GGA-PBEsol gives a sheet of InCl an ionization energy of 5.22 eV. DFT-LDA predicts that a (100) slab of orthorhombic NiGe (space group Pnma) (t_film = 5.3 Å) has a γ_surf of 1.97 J/m2. GGA-PBEsol gives a (010) slab of VMnB2 (space group Amm2) (t_film = 9.0 Å) (remark: doubtful) a N(E) within ~0.2 eV of E_F of 0.948 states/eV per atom and a largest atomic spin magnetic moment of 0.941 Bohr magnetons. rev-vdW-DF2 predicts that a neutral S vacancy in Mo2STe3 (space group P3m1) (24-atom cell, from the pure elements) has a ΔE_f of 3.65 eV. r²SCAN predicts that Nb substituting for Sn (next to 6 Se) in Sn2SSe3 (space group P3m1) (1 in 8) (remark: doubtful: the moment doesn't fit the electron count, so bands are partly filled on this k-mesh) has a total spin magnetic moment of the cell of 0.867 Bohr magnetons and a largest atomic spin magnetic moment of 0.375 Bohr magnetons. GGA-PBEsol gives a (001) slab of orthorhombic Ta3N5 (t_film = 15.4 Å) a ⟨d_NN⟩ of 1.965 Å, a film thickness measured between the outermost atomic centers of 14.15 Å and a shortest nearest-neighbor distance of 1.842 Å. DFT-LDA gives beta-tin-type InSb (space group I-4m2) a formation energy per atom of -0.03 eV atom⁻¹. Measurements on InSb (cubic, F-43m) find a formation enthalpy of -30.5 kJ/mol, or -0.158 eV/atom (298 K). GGA-PBEsol predicts that a (001)-oriented slab of CuZr2 (approximately 11 Å thick, with Ti on the outermost Zr sites) has a N(E) within ~0.2 eV of E_F of 1.024 states/eV per atom, a degree of spin polarisation around E_F of 9.03 % and a largest atomic spin magnetic moment of 0.838 Bohr magnetons. r²SCAN predicts that a (001) slab of rock salt SnTe (space group Fm-3m) (t_film = 18.9 Å) has an ionization energy of 4.03 eV. GGA-PBE predicts that a neutral Ge-on-Ti antisite (Ge_Ti) (next to 4 Ge, 1 S and 4 Se) in Ti2Ge2SeS (space group P4mm) (vs. pure elements, 24 atoms/cell) (remark: doubtful: it includes the strain energy of another functional's geometry) has a ΔE_f of 3.85 eV. RPBE gives the (001) surface of Al4SiO8 (space group C2/m) (7.4 Å film) an ionization energy of 6.44 eV. optB88-vdW predicts that a 2D sheet of VPBr (space group P3m1) (2-layer-thick film) has a N(E) within ~0.2 eV of E_F of 0.808 states/eV per atom, a degree of spin polarisation around E_F of 99.73 % and a largest atomic spin magnetic moment of 1.000 Bohr magnetons. rigid-ion Morse (force field) gives LiAl5O8 (space group Pmna) a Hill shear modulus of 112.6 GPa and a VRH Young's modulus of 292.3 GPa. GGA-PBE predicts that Al2TaNbO8 (space group Cm) has a mean nearest-neighbour (NN) distance of tantalum for a coordination number of 5 of 1.961 Å and a mean nearest-neighbour (NN) distance of niobium for a coordination number of 5 of 1.960 Å. DFT-LDA gives Cs2AgTiF6 (space group Fm-3m) (remark: doubtful) a N(E) within ~0.4 eV of E_F of 0.449 states/eV per atom and a degree of spin polarisation around E_F of 82.42 %. PBE0@PBE predicts that a (001) slab of AlTaO4 (space group C2/m) (t_film = 12.4 Å) has a calculated band-gap energy of 6.52 eV.